DFT results

When dissociation of adsorbed SiH<sub>4</sub> into SiH<sub>3</sub>* and H* on Si-terminated t-MoSi<sub>2</sub>(112) (tetragonal) is calculated with rev-vdW-DF2 (remark: this method missed its lab check), the activation energy from the adsorbed reactant is 0.46 eV and the transition-state energy relative to the gas-phase reactant is 0.23 eV.

When the reaction TiCpCl3* → Ti(cyclo[CCHCHCHCH])Cl3* + H* on Al-terminated γ-TiAl(110) is calculated with r²SCAN+rVV10//rev-vdW-DF2 (remark: the same calculation in rev-vdW-DF2 missed its lab check; the energy of spin polarization is rev-vdW-DF2's; the slab's lower magnetic state isn't used), the activation energy from the adsorbed reactant is 1.04 eV and the transition-state energy relative to the gas-phase reactant is 0.13 eV.

When the reaction CH3CHCHC* → CH2CHCHC* + H* on Si-terminated ZrSi2(021) (axes c < a < b) is calculated with r²SCAN+rVV10//rev-vdW-DF2 (remark: the same calculation in rev-vdW-DF2 missed its lab check), the activation energy from the adsorbed reactant is 1.48 eV.

We ran RPBE//rev-vdW-DF2 on SiCl<sub>3</sub>OCH(CH<sub>3</sub>)<sub>2</sub>(ads) → CH<sub>3</sub>CH(CH<sub>3</sub>)O(ads) + SiCl<sub>3</sub>(ads) on C54-phase TiSi<sub>2</sub>(111) with Si termination (remark: only an estimate, as no saddle converged; the reactant is unbound in this method, so this means little) and found that its activation energy from the adsorbed reactant is 1.94 eV.